With r2SCAN+rVV10 with HSE06 band edges, we obtain for P6<sub>3</sub>mc AlN(11-20) contacted by P4<sub>2</sub>/mnm IrO<sub>2</sub>(100), fit 2 (remark: this method failed a lab check: a barrier's change between two metals on one substrate) an electron barrier of 3.56 eV and a hole barrier of 2.08 eV. Calculations on the PdTe<sub>2</sub>–single-layer GaS interface with r2SCAN+rVV10 with HSE06 band edges (remark: this method failed a lab check: a barrier's change between two contacts, against spectra) yield an electron barrier of 1.11 eV and a hole barrier of 2.16 eV. With r2SCAN with HSE06 band edges, we obtain for Ti<sub>3</sub>SiC<sub>2</sub> on top of CdSe(0001) (remark: this method failed a lab check: a barrier's change between two contacts on one III–V crystal; this method failed a lab check: a barrier's change between two nitrides or other such compounds on Si or Ge) an electron barrier of -0.287 eV and a hole barrier of 1.70 eV. With r2SCAN with HSE06 band edges, we obtain for TaGe<sub>2</sub> on top of Ge(110) an electron barrier of 0.549 eV and a hole barrier of 0.104 eV. Calculations on the HfN(100)–single-layer WSe<sub>2</sub> interface with r2SCAN+rVV10 with HSE06 band edges (remark: this method failed a lab check: a barrier's change between two contacts, against spectra) yield an electron barrier of 0.494 eV and a hole barrier of 1.26 eV. Calculations on Ibam Ba<sub>2</sub>ZnBi<sub>2</sub>(110) contacted by P6<sub>3</sub>/mmc Ru(10-10) with r2SCAN+rVV10 with HSE06 band edges (remark: this method failed a lab check: a barrier's change between two metals on one substrate) yield an electron barrier of 0.0427 eV and a hole barrier of -0.0108 eV. With r2SCAN+rVV10 with HSE06 band edges, we obtain for monolayer PtSe2 on VS2 (remark: this method failed a lab check: a barrier's change between two contacts, against spectra) an electron barrier of 1.21 eV and a hole barrier of 0.533 eV. With r2SCAN+rVV10 with HSE06 band edges, we obtain for Fe(110) bonded to MgCO<sub>3</sub>(10−14) (calcite structure) an electron barrier of 2.53 eV. With r2SCAN+rVV10 with HSE06 band edges, we obtain for R-3m B<sub>6</sub>As(0001) contacted by Fm-3m Au(111) (remark: this method failed a lab check: a barrier's change between two metals on one substrate) an electron barrier of 1.68 eV and a hole barrier of 1.71 eV. With r2SCAN+rVV10 with HSE06 band edges, we obtain for Pm-3m BaSnO<sub>3</sub>(100) contacted by Fm-3m NdSb(100) (remark: this method failed a lab check: a barrier's change between two metals on one substrate; 4f levels left out) an electron barrier of -0.232 eV and a hole barrier of 2.82 eV. With r2SCAN+rVV10 with HSE06 band edges, we obtain for Fm-3m SrO(100) contacted by I4<sub>1</sub>/amd Sn(110) (remark: this method failed a lab check: a barrier's change between two metals on one substrate) an electron barrier of 2.53 eV and a hole barrier of 2.25 eV. With r2SCAN with HSE06 band edges, we obtain for TiAl on GaP(001) (remark: this method failed a lab check: a barrier's change between two contacts on one III–V crystal; this method failed a lab check: a barrier's change between two nitrides or other such compounds on Si or Ge) an electron barrier of 0.981 eV and a hole barrier of 1.25 eV. Calculations on Pm-3m KTaO<sub>3</sub>(100) contacted by Fm-3m Au(100) with r2SCAN+rVV10 with HSE06 band edges (remark: this method failed a lab check: a barrier's change between two metals on one substrate) yield an electron barrier of 2.10 eV and a hole barrier of 1.33 eV. With r2SCAN+rVV10 with HSE06 band edges, we obtain for Fm-3m Pd(100) on Fm-3m MgO(100) (remark: this method failed a lab check: a barrier's change between two metals on one substrate) an electron barrier of 3.92 eV and a hole barrier of 2.78 eV. With r2SCAN+rVV10 with HSE06 band edges, we obtain for Rh(001) bonded to GeO<sub>2</sub>(110) (rutile structure) an electron barrier of 1.08 eV. Calculations on I4<sub>1</sub>/amd HfSiO<sub>4</sub>(110) contacted by Fm-3m Al(100) with r2SCAN+rVV10 with HSE06 band edges (remark: this method failed a lab check: a barrier's change between two metals on one substrate) yield an electron barrier of 1.80 eV and a hole barrier of 5.49 eV.